Simulation summary

r2SCAN run on tetragonal GeMoSi (space group I4mm, tetragonal), +1% biaxial strain in the (001) plane finished: theoretical band gap = 0.00 eV
HSE06@PBE run on Mg2CdZnS4 (space group I-42m), +1.2% biaxial strain in the (001) plane finished: theoretical band gap = 3.21 eV